Simulation summary

formula & symmetry & theory & phonon contribution to the Helmholtz free energy (T = 50 K) [meV per atom] & phonon contribution to the Helmholtz free energy (T = 100 K) [meV per atom] & phonon contribution to the Helmholtz free energy (T = 200 K) [meV per atom] & phonon contribution to the Helmholtz free energy (T = 298 K) [meV per atom] & phonon contribution to the Helmholtz free energy (T = 600 K) [meV per atom] & phonon contribution to the Helmholtz free energy (T = 1000 K) [meV per atom] \\
\hline
Na2GeS3 & P21/c & r²SCAN & 35 & 31 & 13 & -16 & -146 & -377 \\
EuZn$_2$Ge$_2$ & #129 & r²SCAN & 23 & 18 & -7 & -43 & -197 & -461 \\
Pt$_5$Se$_4$ & #14 & r²SCAN & 29 & 25 & 5 & -26 & -163 & -406 \\
BiScF6 & R-3 & r²SCAN & 41 & 37 & 18 & -11 & -138 & -365 \\
SrPd$_2$P$_2$ & #139 & r²SCAN & 30 & 25 & 4 & -28 & -169 & -416 \\
Sr$_3$LaRhO$_6$ & #167 & r²SCAN & 50 & 48 & 36 & 15 & -89 & -283 \\
Fe$_3$AlC & #166 & r²SCAN & 58 & 57 & 46 & 27 & -68 & -251 \\
BaGd$_2$ZnO$_5$ & #62 & r²SCAN & 49 & 46 & 33 & 10 & -98 & -298 \\
Ba$_2$MnTeSe$_2$ & #62 & r2SCAN+rVV10 & 20 & 13 & -15 & -55 & -221 & -500 \\
Ca$_2$ScWO$_6$ & #14 & r2SCAN+U & 62 & 61 & 52 & 36 & -52 & -225 \\
LaBiO$_3$ & #62 & r²SCAN & 44 & 41 & 24 & -1 & -120 & -335 \\
SrMo$_3$O$_6$(PO$_4$)$_2$ & #11 & r2SCAN+U & 83 & 82 & 72 & 57 & -25 & -186 \\
NaSrFeF$_6$ & #19 & r2SCAN+U & 46 & 44 & 30 & 6 & -104 & -309 \\
yttrium(III) formate & #160 & r²SCAN & 157 & 156 & 149 & 136 & 72 & -55 \\
perovskite zinc metagermanate & #62 & r²SCAN & 70 & 69 & 61 & 46 & -35 & -197 \\
niobium oxide trifluoride & #39 & r2SCAN+rVV10 & 60 & 58 & 47 & 27 & -71 & -256 \\